Calculated properties

According to rev-vdW-DF2, H2 adsorbed on Mo(110) precovered with 3.6 PF3 per nm² (1.12 nm² cell) (remark: it may split as it lands) has a minimum adsorbate–surface H–Mo distance of 1.91 Å and a H-H bond length of the adsorbed species of 0.86 Å.